monoclinic HfO2 (space group #14), interstitial nitrogen adjacent to titanium incorporated on the hafnium sublattice, in its lowest form at each charge; DD-r2SCAN (remark: not checked against measurements); (−/+) CTL above the VBM 3.09 eV; pressure coefficient of the (+1/-1) charge transition level with respect to the valence band edge 28 meV/GPa; rate of change with pressure of E_C − E_T for the (+1/-1) level -20 meV/GPa